When the (110) surface of CoPt2Ni in Pmmm (8.7 Å film) is calculated with r2SCAN (remark: doubtful: it includes the strain energy of another functional's geometry), the E<sub>surf</sub> is 1.8 J m⁻².